Calculated properties

crystal  case  method  remark  result
(100) HfF4 surface  reaction Hf(CH3COO)2* + 2 F* → Hf vacancy + HfF2(CH3COO)2(g) at a top Hf atom (originally bonded to 6 F), 1.52 nm² supercell  RPBE//r2SCAN+rVV10  not checked against measurements  E_des of the etch product 0.84 eV
non-crystalline In–Ga–Zn oxide with [In]:[Ga]:[Zn] = 3:1:2  O atom (bonded to 2 In and 1 Ga at 1.86 to 2.07 Å), non-defective cell, melt-quench realization 5  LAK on r2SCAN geometries  such values missed their lab check; a learned potential made the glass  C_Q (e²qQ/h) of ¹⁷O 4.36 MHz
amorphous InGaZnO4  O atom (bonded to 2 Ga and 1 Zn; to 1 In, 2 Ga and 1 Zn without the defect; 2.62 Å from the defect) at an O vacancy (charge 0; the missing O was bonded to 2 Ga and 1 Zn; nearest metals Ga at 2.3 Å, Zn at 2.7 Å, Ga at 3.1 Å, Ga at 3.2 Å and Zn at 3.5 Å)  DFT-r2SCAN  not checked against measurements; a learned potential made the glass; includes a lasting rearrangement of the glass; with the core hole its sign may differ  initial-state ΔBE(O 1s) vs. the O mean in the defect-free film -0.06 eV; O 1s binding energy shift in the initial-state approximation, relative to the same atom without the defect 0.02 eV
clean (110) facet of Mo  reaction SiMe3Cl → SiC3H9* + Cl* (SiMe3Cl = chlorotrimethylsilane), surface cell area 1.12 nm²  r2SCAN+rVV10  not checked against measurements  reaction energy before product desorption, relative to the separated reactants, with the surface annealed -2.64 eV
MnP-type nickel monosilicide  S substituting for Si (S_Si)  DFT-r2SCAN  not checked against measurements  lowest eigenvalue of the elastic dipole tensor (positive for lattice expansion) 1.9 eV; median of the three elastic dipole tensor eigenvalues (positive when the crystal tends to expand) 2.4 eV; elastic dipole tensor, max. principal value (> 0 for expansion) 3.0 eV
clean (0001) facet of Ru  reaction [C2H2N3]H* + Ru(EtCp)2 → [C2H2N3]Ru(EtCp)* + EtCpH (Ru(EtCp)2 = bis(ethylcyclopentadienyl)ruthenium) at a full inhibitor layer of 1,2,4-triazole (bound by triazole → C2H3N3*; 3.8 per nm²), 1.57 nm² supercell, gas pressure 10 Pa  transition-state theory on optB88-vdW//r2SCAN+rVV10  not checked against measurements; the product can fall back, so it assumes a further step that takes 1 s; with estimated vibrations  log10 of the net rate per site in s⁻¹ at 150 °C, ignoring competing reactions -25.7; log10 of the net rate per site in s⁻¹ at 250 °C, ignoring competing reactions -23.4; log10 of the net rate per site in s⁻¹ at 350 °C, ignoring competing reactions -19.7
CH3CH2CH3/TiSi(210) (Si termination, lattice parameters b < c < a)  -  RPBE//rev-vdW-DF2  the same calculation in rev-vdW-DF2 missed its lab check  adsorption energy ΔE_ads (exothermic negative) 0.16 eV; formation energy ΔE_f with respect to gaseous CH4 and H2 1.76 eV
clean (0001) facet of Co  reaction Ru(tmm)(CO)3 → C7H5O3Ru* + H* (by C-H scission; Ru(tmm)(CO)3 = tricarbonyl(trimethylenemethane)ruthenium) at a full inhibitor layer of butanethiol (bound by BuSH → C4H9S* + ½ H2; 6.1 per nm²), less one molecule per cell,, surface cell area 1.47 nm²  r2SCAN+rVV10  -  r‡(C–H) for the reacting atoms 1.63 Å; r‡(H–Co) for the reacting atoms 1.55 Å; r‡(C–Co) for the reacting atoms 1.89 Å
CH3C(CH2)NCHC on the Si-terminated (111) surface of NiSi2  -  rev-vdW-DF2  -  minimum adsorbate–surface C–Si distance 1.82 Å; minimum adsorbate–surface C–Ni distance 1.99 Å; minimum adsorbate–surface N–Si distance 1.94 Å; maximum C-C bond length within the adsorbate 1.50 Å; longest carbon-nitrogen bond length in the adsorbate 1.45 Å
tetragonal (P42/nmc) HfO2 with Sc on 9.38% of the cation sites and P on 9.38% of the cation sites  stress-free, one quasi-random Hf26Sc3P3O64 cell  DFT-PBEsol  not checked against measurements; the tetragonal cell is distorted, and is tetragonal only on average  calculated band gap E_g (counting any defect levels) 4.28 eV
Co(cyclo[CCHCHCHCH]) adsorbed on Si-terminated CoSi2(111)  -  r2SCAN+rVV10//rev-vdW-DF2  the same calculation in rev-vdW-DF2 missed its lab check  formation energy (reference species: Co(s), CH4(g), H2(g)) 5.61 eV
Ir(cyclo-CCHCHCHCH)(CH2CHCHCH2)* → Ir(CH2CHCHCH2)* + cyclo-CCHCHCHCH* on Ir(211)  -  harmonic transition-state theory on rev-vdW-DF2  this method missed its lab check on barriers  log10 of the rate constant of the forward reaction in s⁻¹ at 200 °C -1.8; log10 of the rate constant of the forward reaction in s⁻¹ at 300 °C 0.9; log10 of the rate constant of the forward reaction in s⁻¹ at 400 °C 2.8; lg(k_rev/s⁻¹) at 300 °C, site-normalised, unit coverages 1.6